DFT results

| crystal | symmetry | functional | remark | formation energy from the elements [eV/atom] |
|---|---|---|---|---|
| MoVFeAl | P4mm | RPA@PBEsol | doubtful: it includes the strain energy of another functional's geometry | -0.07 |